LaZnSn2 (space group I4/mmm) was studied in r²SCAN, where its atomic volume equals 26 Å3/atom.
Within r2SCAN+U, tetragonal K2NiAlF6 (space group I4/mmm, #139) is found to have an atomic volume of 13 Å3/atom.
hexagonal LuFe6Ge6 (space group P6/mmm, #191) was studied in GGA-PBE, where its atomic volume equals 14 Å3/atom.
Within PBE+U, CrSbO4 (space group I41md) is found to have an atomic volume of 11 Å3/atom.
trigonal K2Fe4O7 (space group P-31m, #162) was studied in GGA-PBE, where its atomic volume equals 12 Å3/atom.
Within r2SCAN+rVV10, monoclinic PaOF3 (space group C2, #5) is found to have an atomic volume of 13 Å3/atom.
cubic NbNSe (space group P213, #198) was studied in r2SCANh, where its atomic volume equals 15 Å3/atom.
Within r²SCAN, cubic KCuNiF6 (space group F-43m, #216) is found to have an atomic volume of 13 Å3/atom.
Within r2SCAN+U, triclinic CaNi2O5 (space group P-1, #2) is found to have an atomic volume of 11 Å3/atom.
tetragonal Cs2AgMnCl6 (space group P42/mnm, #136) was studied in GGA-PBE, where its atomic volume equals 30 Å3/atom.
Lu4Zr3O12 (space group R3) was studied in r²SCAN, where its atomic volume equals 13 Å3/atom.
MnNi2Cu (space group I4/mmm) was studied in GGA-PBE, where its atomic volume equals 12 Å3/atom.